DFT results

## trigonal In8SSe4Te3 [P3m1], P_Se defect (site 3 of 4), 1/12 substitution
LDA results
remark: doubtful: the moment doesn't fit the electron count, so bands are partly filled on this k-mesh
calculated E_gap (HOMO-LUMO): 0.000 eV

## scheelite-type yttrium orthovanadate, Va_O^0 defect, 24 atoms per supercell
HSE06 results
calculated E_gap (HOMO-LUMO): 1.991 eV
M_tot per cell: 2 Bohr magnetons
largest atomic spin magnetic moment: 1.305 Bohr magnetons

## rhombohedral La5S8Y3 [R-3m], Ba_La defect (site 1 of 3), 1/10 substitution
r2SCAN+D3(BJ)-ATM results
calculated E_gap (HOMO-LUMO): 0.000 eV

## Zn2MnPN4 [Fmm2]
LDA results
calculated E_gap (HOMO-LUMO): 0.034 eV